DFT results

| formula | case | functional | remark | energy of adsorption before reaction, with negative values for bound states [eV] | reaction energy with both reactants and products at infinite separation [eV] | energy change from the separated reactants to the separated products, at the energetically preferred site found [eV] | reaction energy ΔE, separated reactants → adsorbed products (before desorption) [eV] |
|---|---|---|---|---|---|---|---|
| monoclinic HfO2(-111) with hydroxyl coverages of 2.3 OH/nm² (terminal) and 2.3 OH/nm² (bridging) | reaction O-H* + Hf(NEtMe)4 → O-Hf(NEtMe)3* + HNEtMe (first ligand exchange), 1.31 nm² cell | r²SCAN+rVV10 | not checked against measurements | -2.64 | -3.30 | -3.36 | -3.24 |